First-principles data

ωB97M-V//r2SCAN+rVV10 predicts that the reaction N-H* + SiH3(NSi2H6) → N-SiH3* + disilazane (first ligand exchange) on β-Si3N4(0001) with 6.0 NH2 and 6.0 NH per nm² (1.50 nm² cell) (remark: not checked against measurements) has an adsorption energy before reaction (negative if bound) of -0.55 eV, a reaction energy (from the separated reactants to the separated products) of -0.19 eV, a reaction energy (from the separated reactants to the adsorbed products, before desorption) of -0.63 eV and a desorption energy of the gaseous product of 0.44 eV. HSE06-D3(BJ)//r2SCAN+rVV10 with a ωB97M-V cluster correction predicts that the etch step (*O)2SiF2 + Cl2(g) → (*O)SiClF2 + *OCl (Cl2 breaking the Si-O back bond; once the site has reacted with 1 HF) on amorphous SiO$_{2}$ surface bearing 1.4 free OH groups per square nanometer (central Si with r(Si–F) = 1.58, 1.58 Å and r(Si–O) = 1.59, 1.60 Å before reaction, scissile bond 1.59 Å, A$_{cell}$ = 1.45 nm²) (remark: not checked against measurements; one patch of a glass that a learned potential made; one site of one small amorphous model; the surface is metastable, as it has a lower form) has an adsorption energy before reaction (negative if bound) of -0.39 eV and a reaction energy (from the separated reactants to the product) of 1.21 eV. rev-vdW-DF2//r2SCAN+rVV10 gives the reaction AlCl3 → AlCl2* + Cl* (dissociative adsorption) on bare Mo(110) (1.12 nm² cell) (remark: not checked against measurements) an adsorption energy before reaction (negative if bound) of -2.44 eV. ωB97M-V//r2SCAN+rVV10 predicts that the reaction SiH4(g) + Cl* → H* + SiH3Cl(g) (exchange with a surface group; the two bonds swap partners) at a surface Ge atom next to Si on Si(001) surface with a 2×1 surface unit cell and Cl termination (in-plane supercell area 2.36 nm²) (remark: not checked against measurements) has an adsorption energy before reaction (negative if bound) of -0.16 eV. rev-vdW-DF2//r2SCAN+rVV10 gives the reaction O-H* + HfCp2Me2 → O-Hf(C5H5)2Me* + CH4 (first ligand exchange) on hydroxylated monoclinic HfO$_{2}$($\bar{1}$11) with 2.3×10¹⁴ cm⁻² terminal and 2.3×10¹⁴ cm⁻² bridging OH groups (in-plane supercell area 1.31 nm²) (remark: not checked against measurements) an adsorption energy before reaction (negative if bound) of -0.91 eV, a reaction energy (from the separated reactants to the separated products) of -2.33 eV, a reaction energy (from the separated reactants to the separated products, at the best site found) of -2.47 eV, a reaction energy (from the separated reactants to the adsorbed products, before desorption) of -2.61 eV and a desorption energy of the gaseous product of 0.28 eV. HSE06-D3(BJ)//r2SCAN+rVV10 predicts that the reaction B2H6(g) → BH3* + BH3(g) (dissociative adsorption; one BH3 stays on the Ge rest atom) at an adatom and the nearest rest atom (bare Ge and bare Ge) on clean germanium (111) surface with a 2×2 array of adatoms (in-plane supercell area 1.66 nm²) (remark: not checked against measurements) has an adsorption energy before reaction (negative if bound) of -0.37 eV and a reaction energy (from the separated reactants to the separated products) of 0.88 eV. HSE06-D3(BJ)//r2SCAN+rVV10 with a CCSD(T) cluster correction predicts that the etch step (*Si)GeH(OH)2 + HCl(g) → *SiH + GeHCl(OH)2(g) (HCl breaking the last Ge-Si back bond) on Si(111) with a single hydrogen atom chemisorbed on each first-layer silicon atom (A$_{cell}$ = 1.15 nm²) (remark: not checked against measurements) has an adsorption energy before reaction (negative if bound) of -0.29 eV, a reaction energy (from the separated reactants to the separated products) of -0.22 eV, a reaction energy (from the separated reactants to the adsorbed products, before desorption) of -0.49 eV and a desorption energy of the gaseous product of 0.27 eV. rev-vdW-DF2//r2SCAN+rVV10 gives the reaction N-AlEt2* + H → N-AlEt(CH2CH2)* + H2 (hydrogen abstraction by a radical; following N-H* + AlEt3 → N-AlEt2* + C2H6; the grafted Al is bonded to one N and one NH2 of the surface) on AlN(10$\bar{1}$0) terminated by Al–NH$_{2}$ and N–H groups (one per surface Al and N, respectively) (A$_{cell}$ = 0.93 nm²) (remark: not checked against measurements; no other adsorption site was searched) an adsorption energy before reaction (negative if bound) of -0.07 eV.